We ran DFT-LDA on ScNbGe in P4/nmm, no. 129 and found that its electronic density of states near the Fermi level (within about 0.2 eV) is 1.048 states/eV per atom.
When Nb4N5 in I4/m (-0.8% biaxial strain in the (001) plane) is calculated with HSE06 hybrid DFT, the electronic density of states near the Fermi level (within about 0.2 eV) is 0.145 states/eV per atom, the strain energy per atom is 2.929 meV per atom and the average in-plane stress (σxx + σyy)/2 (tensile > 0) is -5.468 GPa.
When Rh3Ir in Pm-3m, no. 221 (+3% uniaxial strain along [001], other dimensions held) is calculated with r2SCAN meta-GGA, the electronic density of states near the Fermi level (within about 0.2 eV) is 1.291 states/eV per atom, the mean carrier speed at the Fermi energy is 5.036 10⁵ m/s, the strain energy per atom is 18.02 meV per atom and the applied uniaxial stress (σ > 0 for tension) is 13.41 GPa.
When AgAu in Pmma, no. 51 is calculated with LAK, the electronic density of states near the Fermi level (within about 0.2 eV) is 0.230 states/eV per atom and the mean carrier speed at the Fermi energy is 13.01 10⁵ m/s.
We ran DFT (PBEsol) on PdGa in Pm-3m, no. 221 and found that its electronic density of states near the Fermi level (within about 0.2 eV) is 0.329 states/eV per atom and its mean carrier speed at the Fermi energy is 8.887 10⁵ m/s.
We ran DFT (PBEsol) on PdNi2Al in P4/mmm, no. 123 and found that its electronic density of states near the Fermi level (within about 0.2 eV) is 0.887 states/eV per atom, its mean carrier speed at the Fermi energy is 2.607 10⁵ m/s, its electron spin polarization in an energy window around EF is -38.89 %, its modulus of rigidity (Hill average) is 85.15 GPa, its Young's modulus (Voigt–Reuss–Hill average) is 223.3 GPa and its elastic stiffness c11 is 259.0 GPa.
When LaPtBN in P4/nmm, no. 129 is calculated with r2SCAN+rVV10, the electronic density of states near the Fermi level (within about 0.2 eV) is 0.284 states/eV per atom.
When Zr2HfIn3 in P4/mmm, no. 123 is calculated with WC, the electronic density of states near the Fermi level (within about 0.2 eV) is 0.641 states/eV per atom.
We ran DFT-LDA on Ba2NiCd in R3m, no. 160 and found that its electronic density of states near the Fermi level (within about 0.2 eV) is 0.807 states/eV per atom and its mean carrier speed at the Fermi energy is 3.183 10⁵ m/s.
When Au2AgNiIn2 in C2 (+3% biaxial strain in the (010) plane, other dimensions held) is calculated with DFT (PBEsol), the electronic density of states near the Fermi level (within about 0.2 eV) is 0.463 states/eV per atom, the strain energy per atom is 21.32 meV per atom and the average in-plane stress (σxx + σyy)/2 (tensile > 0) is 5.854 GPa.
We ran DFT (PBEsol) on ordered Sn0.5Ge0.5P0.5As0.5 in R3m, no. 160 (on the lattice of ZnGePAs) and found that its electronic density of states near the Fermi level (within about 0.2 eV) is 0.593 states/eV per atom, its mean carrier speed at the Fermi energy is 7.168 10⁵ m/s, its ħω_p (directional average) is 6.729 eV, its in-plane Drude plasma frequency is 6.830 eV, its c-axis unscreened plasma energy is 6.524 eV and its orientationally averaged ρλ figure of merit is 9.139 10⁻¹⁶ Ω m².
When CaZnGe in F-43m, no. 216 is calculated with DFT (PBEsol), the electronic density of states near the Fermi level (within about 0.2 eV) is 0.110 states/eV per atom, the modulus of rigidity (Hill average) is 28.10 GPa, the Young's modulus (Voigt–Reuss–Hill average) is 71.96 GPa, the elastic stiffness c11 is 102.2 GPa, the elastic stiffness c12 is 30.90 GPa and the elastic stiffness c44 is 23.94 GPa.
When V5In in Cmmm, no. 65 (on the lattice of V5Al) is calculated with TM, the electronic density of states near the Fermi level (within about 0.2 eV) is 0.793 states/eV per atom.
We ran WC+SOC on MgSc3C in Pm-3m and found that its electronic density of states near the Fermi level (within about 0.2 eV) is 1.299 states/eV per atom.
When BaCu2 in Fd-3m, no. 227 is calculated with WC, the electronic density of states near the Fermi level (within about 0.2 eV) is 0.358 states/eV per atom.
As measured, unstrained Fe (γ, Fm-3m) has an ordered moment of 0.7 μB (for Fe, neutron diffraction). We ran mTASK on A15 Fe (+2.4% biaxial strain in the (001) plane, other dimensions held) and found that its electronic density of states near the Fermi level (within about 0.2 eV) is 0.667 states/eV per atom, its electron spin polarization in an energy window around EF is -62.84 % and its largest local magnetic moment (spin contribution) is 3.004 Bohr magnetons.
We ran DFT (PBEsol) on Ca2PtPd in Fm-3m, no. 225 and found that its electronic density of states near the Fermi level (within about 0.2 eV) is 0.245 states/eV per atom and its mean carrier speed at the Fermi energy is 5.363 10⁵ m/s.
We ran rSCAN on fluorite-type LuH2 in Fm-3m (+1.5% shear strain between [001] and [110]) and found that its electronic density of states near the Fermi level (within about 0.2 eV) is 0.181 states/eV per atom, its mean carrier speed at the Fermi energy is 7.692 10⁵ m/s, its strain energy per atom is 0.625 meV per atom and its stress in shear is 1.276 GPa.
When BaRh2O6 in P-31m, no. 162 is calculated with r2SCAN+SOC (remark: doubtful: the average over energy may be far from the value at the Fermi level itself, and can even change the other way), the electronic density of states near the Fermi level (within about 0.2 eV) is 0.517 states/eV per atom.
When TaIrAl in Imma, no. 74 is calculated with r2SCAN+rVV10, the electronic density of states near the Fermi level (within about 0.2 eV) is 0.786 states/eV per atom.
We ran HSE06 hybrid DFT on Ti3C2 in R3m, no. 160 and found that its electronic density of states near the Fermi level (within about 0.2 eV) is 0.446 states/eV per atom.
We ran HSE06 hybrid DFT on SrZnInGa2 in Imm2, no. 44 and found that its electronic density of states near the Fermi level (within about 0.2 eV) is 0.229 states/eV per atom.
When CsCl-type CoSi in Pm-3m is calculated with AM05, the electronic density of states near the Fermi level (within about 0.2 eV) is 0.937 states/eV per atom, the mean carrier speed at the Fermi energy is 2.594 10⁵ m/s, the electron spin polarization in an energy window around EF is -46.97 % and the largest local magnetic moment (spin contribution) is 0.390 Bohr magnetons.
When Ti2RhPtIn2 in P-6m2, no. 187 is calculated with DFT (PBEsol), the electronic density of states near the Fermi level (within about 0.2 eV) is 0.538 states/eV per atom, the modulus of rigidity (Hill average) is 42.78 GPa, the Young's modulus (Voigt–Reuss–Hill average) is 117.8 GPa, the elastic stiffness c11 is 259.1 GPa, the elastic stiffness c12 is 162.2 GPa and the elastic stiffness c13 is 79.44 GPa.